Calculated properties

γ-LiBO2, (110)-oriented surface, 7.4 Å thick
functional: PW91
remark: doubtful: it includes the strain energy of another functional's geometry
surface energy: 0.69 J/m²

alpha-PbO2-type TiO2, (100)-oriented surface, 9.2 Å thick
functional: PET-OMat-S+D3(BJ) (machine-learned potential)
surface energy: 1.57 J/m²
experimental value: TiO2 (rutile, P42/mnm): mean surface energy = 2.2 J/m² (anhydrous surface)

ordered CdS0.5Te0.5 (space group P3m1), (11-20)-oriented surface, 4.3 Å thick
functional: LDA
surface energy: 0.30 J/m²

pyrite-type RhTe2, (001)-oriented surface, 6.4 Å thick
functional: r²SCAN
surface energy: 0.52 J/m²

delta′-Ti2N, (001)-oriented surface, 8.8 Å thick
functional: PW91
remark: doubtful: it includes the strain energy of another functional's geometry
surface energy: 1.96 J/m²

MgPbSeTe (space group R3m), (11-20)-oriented surface, 6.4 Å thick
functional: PET-MAD-S 1.6 (machine-learned potential)
surface energy: 0.50 J/m²

WSiGe (space group P3212), (0001) surface, 4.5 Å film
functional: SevenNet-l3i5 (machine-learned potential)
surface energy: 1.07 J/m²

Heusler MnAu2Al, (110)-oriented surface, 6.8 Å thick
functional: LDA (VWN)
remark: doubtful: it includes the strain energy of another functional's geometry
surface energy: 1.41 J/m²

rock salt InN (space group Fm-3m), (001)-oriented surface, 7.0 Å thick
functional: WC
remark: doubtful: it includes the strain energy of another functional's geometry
surface energy: 0.93 J/m²

IrPtO4 (space group P-421m), (100) surface, 6.9 Å film
functional: PBE
surface energy: 1.41 J/m²

AlPO4 (space group I-4), (100)-oriented surface, 10.1 Å thick
functional: PBEsol
surface energy: 1.06 J/m²

In2AlSb3 (space group P3m1), (11-20)-oriented surface, 6.8 Å thick
functional: PBEsol
surface energy: 0.50 J/m²

AgAl (space group R-3m), (11-20)-oriented surface, 7.4 Å thick
functional: PBE
surface energy: 0.80 J/m²

MoP (space group P-6m2), (11-20) surface, 8.0 Å film
functional: r²SCAN
surface energy: 2.60 J/m²

ordered Mg0.8Zn0.2O (space group C2/m), (110)-oriented surface, 11.3 Å thick
functional: rigid-ion Morse (force field)
surface energy: 2.31 J/m²

Mg2CdO3 (space group P-3m1), (10-10)-oriented surface, 5.3 Å thick
functional: LDA
surface energy: 2.51 J/m²

rutile-type SiO2, (001)-oriented surface, 5.3 Å thick
functional: MACE-MPA-0 (machine-learned potential)
surface energy: 0.68 J/m²
experimental value: SiO2 (phase not stated): mean surface energy = 0.287 J/m²

TiGeSi (space group P21/c), (010)-oriented surface, 4.9 Å thick
functional: r²SCAN
remark: doubtful: it includes the strain energy of another functional's geometry
surface energy: 1.74 J/m²

Ga3PAsSb (space group P3m1), (11-20) surface, 6.2 Å film
functional: MACE-MPA-0 (machine-learned potential)
surface energy: 0.49 J/m²

TiPdGe (space group P-62m), (10-10)-oriented surface, 18.9 Å thick
functional: optB88-vdW
remark: doubtful: it includes the strain energy of another functional's geometry
surface energy: 1.63 J/m²

TiVO4 (space group Cmmm), (010)-oriented surface, 6.6 Å thick
functional: vdW-DF2
remark: doubtful: it includes the strain energy of another functional's geometry
surface energy: 0.38 J/m²

Ga5P3As2 (space group I-4m2), (100) surface, 5.9 Å film
functional: PBE+D4
remark: doubtful: it includes the strain energy of another functional's geometry
surface energy: 1.01 J/m²

AgCuSn (space group I4/mmm), (001)-oriented surface, 12.6 Å thick
functional: r²SCAN
surface energy: 0.50 J/m²

Ti2SeS (space group Imm2), (100) surface, 8.2 Å film
functional: rev-vdW-DF2
remark: doubtful: it includes the strain energy of another functional's geometry
surface energy: 1.67 J/m²